{"formula": "BaF2 (111) surface", "case": "reaction Ba* + 2 F* + CO(g) → Ba vacancy + BaF2(CO)(g) at a top Ba atom (originally bonded to 7 F), 1.48 nm² supercell", "xc": "RPBE//r2SCAN+rVV10", "remark": "not checked against measurements", "ΔE_overall per atom removed [eV]": 4.17}
{"formula": "dimerized Ge(100)-(2×1), θ(H) = 1 ML, one H on every dimer atom", "case": "reaction Ge-H* + GaMe3 → Ge-Me* + GaHMe2 (ligand's swap with surface hydrogen), 1.28 nm² supercell", "xc": "rev-vdW-DF2//r2SCAN+rVV10", "remark": "not checked against measurements", "E_a from the adsorbed state [eV]": 1.08, "TS energy vs. separated reactants [eV]": 0.63, "reverse activation energy from the adsorbed products [eV]": 1.02, "overall activation energy, largest rise from any state to a later one, with desorption included [eV]": 1.08}
{"formula": "sphalerite ZnTe", "case": "substitutional Fe impurity at the Zn site (FeZn), 1×10^20 uncharged defects per cm³, each with 4 unpaired electrons", "xc": "r2SCAN + T-matrix and Boltzmann transport", "remark": "this method missed its lab check; leaves out scattering by the defect's spin or reorientation", "average mass-only phonon-defect scattering rate at 0.5 THz [ns⁻¹]": 0.00052, "average mass-only phonon-defect scattering rate at 1 THz [ns⁻¹]": 0.014, "average mass-only phonon-defect scattering rate at 1.5 THz [ns⁻¹]": 0.23, "average mass-only phonon-defect scattering rate at 2 THz [ns⁻¹]": 0.57}
{"formula": "amorphous In-Ga-Zn-O (In:Ga:Zn = 2:3:1)", "case": "O atom (bonded to 1 In, 2 Ga and 1 Zn; 3.25 Å from the defect) at interstitial H (charge -1; as a hydroxyl; nearest metals Ga at 2.4 Å, Ga at 2.5 Å, In at 2.6 Å, Ga at 2.7 Å and In at 2.9 Å)", "xc": "LAK on r2SCAN geometries", "remark": "such values missed their lab check; a learned potential made the glass; it may ionize in a larger cell; metals trap two of the electrons, and in HSE06 such forms are almost never as stable as charge +1", "¹⁷O quadrupolar coupling constant C_Q [MHz]": 1.51}
{"formula": "reaction Mo(N(CH3)2)2* + H* → Mo(N(CH3)2)* + HN(CH3)2* on Mo/Si-terminated tetragonal MoSi2(110)", "xc": "harmonic transition-state theory on rev-vdW-DF2", "remark": "this method missed its lab check on barriers; the saddle is only one stage's, and another may be higher; DFT didn't follow the whole path", "lg(k_f/s⁻¹) at 200 °C, site-normalised, unit coverages": -2.3, "lg(k_f/s⁻¹) at 300 °C, site-normalised, unit coverages": 0.4, "lg(k_f/s⁻¹) at 400 °C, site-normalised, unit coverages": 2.3, "common logarithm of the rate constant of the back reaction in s⁻¹ per site, at 300 °C and unit coverages": 6.9}
{"formula": "interstitially incorporated O close to where an amorphous HfO2 film meets a single layer of MoS2", "case": "0.2 Å into the monolayer MoS2 from interface 2, bonded to 1 Hf + 1 S at charge 0, bonded to 1 H + 2 Hf at charge -2, Fermi level at the VBM of monolayer MoS2, against O2 molecules", "xc": "HSE06+D3(BJ)", "remark": "one site in one model; the defect moves or rebonds away from this site; its depth differs with its charge; not checked against measurements", "ΔH_f (q = -2) [eV]": 3.16}
{"formula": "Ta2C", "sg": "P-3m1", "case": "dissolved Sb, rich limits set by the pure elements or spontaneous vacancies, ignoring other compounds", "xc": "PBEsol on r2SCAN geometries", "remark": "the same calculation in r2SCAN missed its lab check", "activation energy for Ta-vacancy-mediated diffusion at equilibrium under Ta-rich conditions, referenced to the most stable site [eV]": 8.80, "Q (V_Ta mechanism, equilibrium, C-rich, from the most stable site) [eV]": 7.80}
{"formula": "solid Ta(C5H7N2)5 (C5H7N2 has SMILES Cc1cc(C)[n-]n1)", "case": "molecular crystal, space group P21/c, 4 formula units per primitive cell", "xc": "PBE0-D4//rev-vdW-DF2", "remark": "the same calculation in rev-vdW-DF2 missed its lab check on differences between like compounds", "static sublimation energy without vibrational contributions [kJ/mol]": 147.9, "molar enthalpy of sublimation at T = 298 K, taken as the electronic sublimation energy minus 2RT [kJ/mol]": 143.0, "D4 term of the sublimation energy excluding zero-point and thermal effects [kJ/mol]": 166.6}
{"formula": "RhAl", "sg": "Pm-3m", "case": "Rh vacancy hopping, self-diffusion", "xc": "r²SCAN", "remark": "not checked against measurements; activation energies built on it missed their lab check", "activation energy for migration in three dimensions [eV]": 3.57}
{"formula": "SiO2(101) (α-cristobalite, 4.9 single silanols/nm²)", "case": "band of the bend of OH bonded to Hf and Si (one mode per cell) at the reacting site after the step O-H* + Hf(NEt2)4 → O-Hf(NEt2)3* + HNEt2, 1.6 nm² surface cell", "xc": "rev-vdW-DF2", "remark": "such values missed their lab check in r2SCAN+rVV10; the product may have lower forms", "harmonic vibrational wavenumber ν̃ [cm-1]": 892}
{"formula": "In2O3 glass", "case": "reaction In-O + CH3OH → In-OCH3 + H-O of one molecule with one In-O bond, site: one bond selected for low TS energy, length: 2.24 Å, attacked In neighbours: 5 O, leaving O neighbours: 4 In, angles to the bond at O: 97°, 101°, 135°", "xc": "PBE0-D3(BJ) on r2SCAN+rVV10 geometries", "remark": "a learned potential made the glass", "computed zone-centre energy gap of the cell prior to the molecule's arrival [eV]": 2.91}
{"formula": "F/AlN(0001) at θ = 0.75 F per surface Al", "case": "surface Al atom (bonded to 3 N and F; 1.8 Å below the adsorbate-free surface's top heavy atom; one of 2 alike) beside intact adsorbed EtOH, adsorbed at a surface density of 1.00 × 10¹⁴ per cm²", "xc": "HSE06 ΔSCF on r2SCAN+rVV10 geometries", "remark": "its lab check passed, but had no case like this; the slab has an unscreened polarization field; the slab's own field lowers the top's lines by roughly 0.55 eV against the substrate's; a bond of the surface opens", "Al 2p3/2 relative binding energy (substrate line set to zero) [eV]": 1.04}
{"formula": "InGaZnO4", "sg": "P2/m", "case": "Tc on Ga's site, Ga and Zn ordered in rows, charge 0, spin 2, about Cs symmetry, nucleus: Zn with 4 O at 1.97 to 2.03 Å, 3.14 Å from the atom with the most spin, mean of 2 alike", "xc": "PBEsol on HSE06 geometries", "remark": "the isotropic part lacks core polarization", "isotropic hyperfine coupling constant of ⁶⁷Zn [MHz]": 4.28, "⁶⁷Zn anisotropic hyperfine constant b (A∥ = a + 2b) [MHz]": 0.16}
{"formula": "hydroxylated hexagonal La2O3(0001) with a surface OH concentration of 10.0 × 10¹⁴ cm⁻²", "case": "reaction O-H* + O-AlEt2* → (O)2AlEt* + C2H6 (later ligand exchange; following O-H* + AlEt3 → O-AlEt2* + C2H6; the grafted Al is bonded to one O and one OH of the surface), 1.20 nm² supercell", "xc": "RPBE//r2SCAN+rVV10", "remark": "r2SCAN+rVV10 missed its lab check on barriers; may be largely strain; other bonds change too", "activation energy barrier (E_a) [eV]": 0.85, "reverse activation energy from the adsorbed products [eV]": 2.22}
{"formula": "amorphous In-Ga-Zn-O (In:Ga:Zn = 4:1:1)", "case": "metal atom (of those within 4 Å) whose 1s level changes most at an O vacancy (charge +2)", "xc": "r2SCAN ΔSCF", "remark": "not checked against measurements; a learned potential made the glass; some sites include a lasting rearrangement of the glass", "1σ spread of the Zn 2p core-level binding-energy shift over 7 sites where that atom is Zn [eV]": 0.21}
{"formula": "the reaction Al(C2H5)2(Cp)* → Al(C2H5)2* + (Cp)* on Al-terminated NiAl(100)", "xc": "rev-vdW-DF2", "remark": "this method missed its lab check; an adsorbate's ring lies on the surface, and has nearly left its metal; no saddle was found on the path", "proposed-path barrier height above the adsorbed initial state [eV]": 0.23}
{"formula": "hydroxylated m-ZrO2(-111) with 2.3 terminal OH, 2.3 bridging OH and 2.3 H2O per nm²", "case": "N atom (in C9H24HfN3; bonded to 2 C and Hf, and to Zr of the surface) of the adsorbed product of the step O-H* + Hf(NEtMe)4 → O-Hf(NEtMe)3* + HNEtMe, adsorbed at a surface density of 0.75 × 10¹⁴ per cm²", "xc": "PBEsol ΔSCF on r2SCAN+rVV10 geometries", "remark": "not checked against measurements; the product may have lower forms", "binding-energy offset of the N 1s photoemission line from that of N bonded to one Hf and 2 C in Hf(NMeEt)4 gas [eV]": -0.30}
{"formula": "O vacancy near the interface of SiO2 on the polar faces of Al0.25Ga0.75N", "case": "3.6 Å into amorphous SiO2 from interface 1 (metal-polar Al0.25Ga0.75N(0001)/SiO2), site bonded to 2 Si", "xc": "HSE", "remark": "one site in one model; this method missed its lab check", "(+1/0) charge transition level above the a-SiO2 VBM [eV]": 4.03, "trap depth below the conduction band of amorphous SiO2, +1/0 transition [eV]": 3.44}
{"formula": "rhombohedral BaTiO3", "sg": "R3m", "case": "Be on Ba's site", "xc": "DD-RSH-CAM", "lowest value of q among the stable charge states [e]": 0.00}
{"formula": "reaction Hacac* → acac* + H* on Al/Cu-terminated η2-CuAl(001) (axes b < c < a)", "case": "Hacac: acetylacetone (enol), acac: acetylacetonate", "xc": "rev-vdW-DF2", "remark": "this method missed its lab check; the surface itself rearranges", "energy barrier for the surface reaction from the adsorbed initial state [eV]": 0.79, "E_TS relative to the gas-phase reactant [eV]": -1.60}
{"formula": "the gas-phase protolysis Rh(hfac)(CO)2 + N2H4 → Rh(NH2NH)(CO)2 + Hhfac", "case": "Hhfac: hexafluoroacetylacetone (enol), hfac: hexafluoroacetylacetonate", "xc": "ωB97X-D3(BJ)", "d(Rh–N) of the new bond in the first product [angstrom]": 2.01, "BO_Mayer(Rh–N) of the new bond in product 1": 1.17, "first product's Hirshfeld charge on rhodium [e]": 0.15, "new H–O bond length in the second product [angstrom]": 0.99, "Mayer bond order of the new H-O bond in the second product": 0.88}
{"formula": "OsAl", "sg": "Pm-3m", "case": "freestanding (111) thin film (t = 0.78 nm), 9-layer slab, Al-terminated on both sides", "xc": "r²SCAN", "relaxed interlayer distance between layers 1 and 2 from the top [angstrom]": 0.715, "relaxed interlayer distance between layers 2 and 3 from the top [angstrom]": 0.786, "relaxed interlayer distance between layers 3 and 4 from the top [angstrom]": 1.053}
{"formula": "Sb_Ti-doped cubic SrTiO3 (Pm-3m) at 6.25% Ti-site occupancy (1.0×10^21 cm^-3)", "case": "periodic dopants in the neutral charge state, lattice vectors of the r2SCAN-relaxed undoped host, spin-orbit effects omitted", "xc": "HSE06 on r2SCAN geometries", "remark": "this method missed its lab check; forms that distort the whole host were lower", "computed shift in band-gap energy when the undoped host is given as many electrons, balanced by a uniform positive background charge [eV]": 0.056, "electron effective mass from the plasma frequency (undoped host in jellium, same n) [mₑ]": 0.682, "unscreened ħω_p (undoped host, same electron count, jellium background) [eV]": 1.46}
{"formula": "a-InGaO (In:Ga = 1:2)", "case": "In atom (bonded to 5 O; 3.06 Å from the defect) at interstitial H (charge -1; as H on metal; nearest metals Ga at 1.6 Å, Ga at 2.0 Å, Ga at 2.9 Å, Ga at 3.0 Å and In at 3.1 Å)", "xc": "HSE06 on r2SCAN geometries", "remark": "such values missed their lab check, which had only other elements; a learned potential made the glass; usually not the lowest form at this charge", "¹¹⁵In NMR quadrupolar coupling parameter C_Q [MHz]": -156}
{"formula": "bare monoclinic HfO2(001)", "case": "surface O atom (bonded to 2 Hf, and to Ga of the adsorbate; 0.3 Å below the adsorbate-free surface's top heavy atom) beside intact adsorbed GaMe3, coverage 0.95 per nm²", "xc": "r2SCAN ΔSCF on r2SCAN+rVV10 geometries", "remark": "its lab check passed, but had no case like this; the surface is metastable, as it has a lower form", "O 1s core ionization energy (relative to the vacuum level of the surface with no adsorbate, calibrated using one experimental peak) [eV]": 535.55, "O 1s relative binding energy (substrate line set to zero) [eV]": -0.50, "O 1s core-level shift excluding final-state screening, relative to the same line of the substrate [eV]": -0.43, "O 1s core-level shift from the substrate line (final-state part only) [eV]": -0.07}
{"formula": "Ge-doped α-Ga2O3 (R-3c) with 3.12% of the Ga sites substituted (1.3×10²¹ cm⁻³)", "case": "periodic dopants in the neutral charge state, lattice vectors of the r2SCAN-relaxed undoped host, spin-orbit effects omitted", "xc": "r²SCAN", "remark": "not checked against measurements", "E_F − E_CBM of the pure host at equal electron concentration with a homogeneous compensating background charge [eV]": 1.284}
{"formula": "reaction Ta(N(CH3)2)5* → Ta(N(CH3)2)4* + N(CH3)2* on N-terminated ε-TaN(10-11)", "xc": "rev-vdW-DF2", "remark": "this method missed its lab check", "energy barrier for the surface reaction from the adsorbed initial state [eV]": 0.24, "E_TS relative to the gas-phase reactant [eV]": -2.42}
{"formula": "Ru at the Σ19 (331) symmetric tilt grain boundary about [1-10] in fcc Cu", "case": "substitutional solute on the Cu site, 3.59 atoms nm⁻²", "xc": "r²SCAN", "shortest Ru-Ru contact [angstrom]": 2.53, "minimum Ru–Cu separation [angstrom]": 2.62, "Bader charge of the Ru solute [e]": -0.15, "Δδ_n (normal expansion, relative to clean GB) [angstrom]": 0.04}
{"formula": "NH2/NH-terminated β-Si3N4(0001) (6.0 NH2 nm⁻², 6.0 NH nm⁻²)", "case": "band of the antisymmetric Si-C stretch of CH3 bonded to Si (mixed with the rock of CH3 bonded to Si; skeletal bend at Si bonded to two C, Cl and N; one mode per cell) at the reacting site after the step N-H* + SiMe3Cl → N-SiMe2Cl* + CH4, 1.5 nm² surface cell", "xc": "HSE06-D3(BJ)", "remark": "not checked against measurements; the product may have lower forms", "IR intensity per cell with the field normal to the surface [km/mol]": 2.1}
{"formula": "clean Ru(0001)", "case": "band of the bend of CH bonded to two C, Pt and Ru (mixed with the C-C stretch of CH bonded to two C, Pt and Ru; C-C stretch of CH2 bonded to C and Ru; the 4th highest in wavenumber of 8 such; one mode per cell) at the reacting site after the step Pt(MeCp)Me3 → C9H15Pt* + H* (Pt(MeCp)Me3 dissociates at a C-H bond of the ring's methyl), 1.0 nm² surface cell", "xc": "r2SCAN+rVV10", "remark": "such values missed their lab check in r2SCAN+rVV10; the product may have lower forms", "harmonic vibrational wavenumber ν̃ [cm-1]": 1175}
{"formula": "Mg-doped m-Hf0.5Zr0.5O2 (space group P21/c), 3.12 cat.% Mg, with 1.56% compensating and 1.56% uncompensated vacancies on the O sites", "case": "cell and ions relaxed to zero stress, single Zr16Hf15MgO62 SQS cell", "xc": "HSE06 on r2SCAN+rVV10 geometries", "remark": "not checked against measurements", "E_HOMO − E_HOMO(polar Pca2_1 phase), anion-aligned [eV]": -0.43, "conduction-band offset relative to the polar Pca21 phase (anion-aligned) [eV]": -0.23}
{"formula": "aqueous [WO2(C6H5O3)(OH)2]⁻ ion", "case": "distorted octahedral, singlet, ligand bound by 1 carbonyl O and 1 phenolic O; ligand, in any protonation state: maltolate", "xc": "ωB97M-V/SMD//B3LYP-D4 with no outer waters", "Wiberg bond order between W and the ligand's phenolic O": 0.41, "W–ligand carbonyl O Wiberg bond index": 0.23, "minimum Wiberg index of the W=O bonds": 1.57, "largest Wiberg index of the W–oxido bonds": 1.60, "Wiberg bond order of the W–hydroxide bond": 0.69}